{"compound": "Rh2Al5", "space_group": "P63/mmc", "system": "Rh-site Ti (Ti_{Rh}) (12-fold site), 1 of 8 replaced", "method": "r2SCAN-L", "N(E) within ~0.4 eV of EF [states/eV per atom]": 0.330}
{"compound": "In3Sn4", "space_group": "I4/mmm", "system": "In-site Si (Si_{In}) (next to 8 In and 4 Sn), 1 of 15 replaced", "method": "PBEsol", "N(E) within ~0.4 eV of EF [states/eV per atom]": 0.483}
{"compound": "Sr2Ir3AgSn4", "space_group": "P-4m2", "system": "Ag-site Cd (Cd_{Ag}), 1 of 4 replaced", "method": "BEEF-vdW", "N(E) within ~0.4 eV of EF [states/eV per atom]": 0.613}
{"compound": "W5Si3", "space_group": "C2/c", "system": "W-site Cd (Cd_{W}) (6-fold site), 1 of 20 replaced", "method": "r2SCAN+SOC", "N(E) within ~0.4 eV of EF [states/eV per atom]": 0.535}
{"compound": "BaMgZnGa2", "space_group": "I-4m2", "system": "Ga-site Al (Al_{Ga}), dopant: Al, 25%", "method": "LDA", "N(E) within ~0.4 eV of EF [states/eV per atom]": 0.497}
{"compound": "ScTa5Nb10C8", "space_group": "Cm", "system": "far pair", "method": "r2SCAN-L", "N(E) within ~0.4 eV of EF [states/eV per atom]": 0.479}
{"compound": "Ti2Pt2Pd", "space_group": "P4/mbm", "system": "Pt-site Ir (Ir_{Pt}), 1 of 12 replaced", "method": "SCAN+rVV10", "N(E) within ~0.4 eV of EF [states/eV per atom]": 0.549}
{"compound": "Sr2Au3AgGa4", "space_group": "C222", "system": "Au-site In (In_{Au}) (5-fold site), 1 of 9 replaced", "method": "r2SCAN", "N(E) within ~0.4 eV of EF [states/eV per atom]": 0.410}
{"compound": "Pt2NiCuAl6", "space_group": "P3m1", "method": "r2SCAN+SOC", "N(E) within ~0.4 eV of EF [states/eV per atom]": 0.198}
{"compound": "LaCu4AsP2", "space_group": "P4/nmm", "method": "r2SCAN", "N(E) within ~0.4 eV of EF [states/eV per atom]": 0.168}
{"compound": "Au14ZnIn", "space_group": "P4/mmm", "system": "neutral H interstitial, 32-atom cell", "method": "mBEEF", "N(E) within ~0.4 eV of EF [states/eV per atom]": 0.294}
{"compound": "YPdAs2", "space_group": "C2/m", "method": "TM", "N(E) within ~0.4 eV of EF [states/eV per atom]": 0.645}
{"compound": "famatinite Cu3SbS4", "system": "Sb-site Ru (Ru_{Sb}), 1 of 4 replaced", "method": "LDA", "N(E) within ~0.4 eV of EF [states/eV per atom]": 0.303}
{"compound": "A15 Mo3Ir", "system": "Ir-site Rh (Rh_{Ir}), 1 of 8 replaced", "method": "HSE06", "N(E) within ~0.4 eV of EF [states/eV per atom]": 0.895}
{"compound": "La12Y3In", "space_group": "P4/mmm", "system": "neutral La-on-Y antisite (La_{Y}) (site 1 of 2), simulation box of 32 atoms", "method": "r2SCAN+SOC", "N(E) within ~0.4 eV of EF [states/eV per atom]": 1.403}
{"compound": "Hf3ZrS5Te3", "space_group": "P3m1", "method": "HSE06+D3(BJ)", "N(E) within ~0.4 eV of EF [states/eV per atom]": 0.145}
{"compound": "LaNiO3", "space_group": "R-3c", "method": "r2SCAN+rVV10", "N(E) within ~0.4 eV of EF [states/eV per atom]": 0.274}
{"compound": "Al8C3N4", "space_group": "R-3m", "system": "N-site S (S_{N}) (site 2 of 2), 1 of 12 replaced", "method": "OFR2", "N(E) within ~0.4 eV of EF [states/eV per atom]": 0.092}
{"compound": "Nb6IrSn", "space_group": "Pm-3", "method": "HSE03", "N(E) within ~0.4 eV of EF [states/eV per atom]": 0.862}
{"compound": "Ca3Cu3Zn8", "space_group": "C2/m", "method": "PBEsol", "N(E) within ~0.4 eV of EF [states/eV per atom]": 0.422}
{"compound": "Ba2SrTiAl2O9", "space_group": "P-3m1", "method": "PBEsol", "remark": "doubtful: the average over energy may be far from the value at the Fermi level itself, and can even change the other way", "N(E) within ~0.4 eV of EF [states/eV per atom]": 0.669}
{"compound": "SrY3In4", "space_group": "P4/mmm", "method": "HSE06", "N(E) within ~0.4 eV of EF [states/eV per atom]": 0.470}
{"compound": "Ag5Te2Se", "space_group": "C2/c", "method": "r2SCAN", "N(E) within ~0.4 eV of EF [states/eV per atom]": 0.367}
{"compound": "IrSn", "space_group": "P-3m1", "system": "Sn-site Al (Al_{Sn}), 1 of 18 replaced", "method": "PBEsol", "N(E) within ~0.4 eV of EF [states/eV per atom]": 0.438}